First-principles data

According to GGA-PBEsol, a (110)-oriented surface of tetragonal SrCaSbI (P4/mmm, #123) (13.2 Å film) has a VBM depth below vacuum of 3.56 eV.
According to HSE, a neutral S vacancy in a sheet of Sn2SeS3 (36-atom cell) has a calculated widest band gap in the vicinity of the Fermi level of 1.081 eV and a calculated HOMO-LUMO gap of 1.081 eV.
At the GGA-PBEsol level, a N dopant on an O site (next to 1 W) in orthorhombic K$_2$TiWO$_6$ (Amm2, #38) (1 in 18) shows a substitution energy E$_{sub}$ of 4.13 eV.
At the MACE-MPA-0 (machine-learned potential) level, RuNiGe2 (Pmc21) shows a heat of formation of -0.28 eV/atom.
At the r²SCAN level, a (100)-oriented surface of tetragonal SnCO$_4$ (I-4, #82) (9.7 Å film) shows a VBM depth below vacuum of 8.76 eV.
At the GGA-PBEsol level, a (11-20)-oriented surface of trigonal InGaSb$_2$ (P3m1, #156) (4.5 Å film) shows a VBM depth below vacuum of 5.07 eV.
According to GGA-PBEsol, monoclinic SrHfRu$_4$Si$_4$ (C2/m, #12) has a mean atomic volume of 16.1 Å³ per atom.
According to RPBE, the (100) surface of Bi2Pd (I4/mmm) (6.7 Å film) (remark: doubtful: it includes the strain energy of another functional's geometry) has a specific surface energy of 0.49 J/m2.